Q: What does r²SCAN give for neutral In on the Mg site (site 1 of 2) in BaMg4In8 (#12) (26-atom simulation cell, with respect to the elemental phases)?
A: The defect formation energy is 0.3 eV.